With r2SCAN+rVV10, we obtain for a surface O atom (bonded to Hf, and to Sb of the adsorbate; accepting an H bond from O; level with the adsorbate-free surface's top heavy atom) beside the adsorbed product of the step O-H* + Sb(NMe2)3 → O-Sb(NMe2)2* + HNMe2 on HfO2(-111) (monoclinic, hydroxylated, 2.3 terminal OH nm⁻² + 2.3 bridging OH nm⁻²) (surface concentration Γ = 0.76 nm⁻²) (remark: the product may have lower forms) a d_O-Hf of 2.08 Å, an oxygen–antimony bond distance to the adsorbate of 1.92 Å and a H···A distance as acceptor A in O–H···A of 1.88 Å.